When the gas-phase ion-pair formation e⁻ + PH2(OMe) → PH(OMe)⁺ + H⁻ + e⁻ is calculated with CCSD(T)//ωB97X-D3(BJ) (remark: not checked against measurements), the thermochemical threshold at 0 K is 10.41 eV.
We ran B2GP-PLYP-D3(BJ)//ωB97X-D3(BJ) on dissociative electron capture by gaseous InCl2I to give InCl2⁻ and atomic iodine (remark: not checked against measurements) and found that its thermochemical threshold at 0 K is -0.70 eV.